According to r2SCAN on r2SCAN+rVV10 geometries, reacted CO (turned into C2H3O (with CH3 from the slab, on O)) on α-cristobalite SiO$_2$(101) with a surface OCH$_3$ density of 4.9 nm⁻² (adsorbate coverage of 0.61 per nm²) (remark: other products may be lower) has an adsorption-induced vacuum level shift ΔE$_{vac}$ (relative to the surface without adsorbate) of 0.39 eV.
At the G0W0@ωB97X-D3(BJ)//ωB97X-D3(BJ) level, gaseous AlCl (name: aluminium monochloride) shows a BE of occupied level 1 (levels counted from the highest, degeneracies grouped) of 9.4 eV.
At the ωB97X-D3(BJ) level, the transition state of the gas-phase silylation Ir(hfac)(CO)2 + Si2H6 → Ir(SiH3)(CO)2 + SiH3OC(CF3)(CHC(CF3)(O)) (singlet path, step 1 of 2; hfac: hexafluoroacetylacetonate) shows a Si-O internuclear distance for the bond formed in going from reactants to products of 2.89 Å and a Si-O Mayer bond order (bond formed by the reaction) of 0.00.
According to rev-vdW-DF2, TaI$_5$ on Al-terminated Al$_3$Ta(110) with 7.2 preadsorbed CH$_3$ per nm² (surface cell area 1.4 nm²) (remark: this method missed its lab check on clean surfaces; the layer has a lower arrangement that the search missed) has an E$_{ads}$ (negative if bound) of -0.58 eV.
According to DFT (r2SCAN), Re migration by the vacancy mechanism in IrO2 [P42/mnm] (on Ir's site, paired with a vacancy of Ir, rich limits set by the pure elements or spontaneous vacancies, ignoring other compounds) (remark: this method missed its lab check; a lower path may be missing; diffusion in real samples may be far faster) has an E$_a$ for diffusion, equilibrium c$_v$, Ir-rich of 8.16 eV and an E$_a$ for diffusion, equilibrium c$_v$, O-rich of 5.30 eV.
According to ωB97X-D3(BJ), the activated complex in the gas-phase protolytic reaction between Ta(NH$_2$)$_2$Br$_3$ and NH$_3$ that yields Ta(NH$_2$)$_3$Br$_2$ and HBr (S = 0 pathway) has a length of the breaking Ta–Br bond of 3.96 Å, a MBO of the breaking Ta–Br bond of 0.08, a length of the breaking H–N bond of 1.50 Å, a MBO of the breaking H–N bond of 0.25, a forming Ta–N bond length of 2.08 Å and a MBO(Ta···N) for the bond being formed of 0.90.
According to HSE06 on r2SCAN geometries, an O atom (bonded to 2 In and 1 Ga; 2.72 Å from the defect) at an O vacancy holding one H (charge -1; as H on metal; the missing O was bonded to 2 Ga; nearest metals Ga at 1.4 Å, Ga at 1.7 Å, Ga at 2.6 Å, In at 2.9 Å and In at 3.5 Å) in amorphous indium gallium oxide with an atomic In:Ga ratio of 1:2 (remark: such values missed their lab check; a learned potential made the glass; metals trap two of the electrons, and in HSE06 such forms are almost never as stable as charge +1) has a ¹⁷O C_Q of 5.44 MHz.
According to PBEsol on r2SCAN geometries, Sn_i in amorphous HfO$_2$ (charge state q = +2, electron chemical potential at midgap, average over the cells' most stable sites) (remark: not checked against measurements; a learned potential made the glass; the glass settled further in some cells) has a heat of solution relative to bulk Sn of 0.50 eV and an E$_{sol}$ (ref. free Sn atom) of -3.06 eV.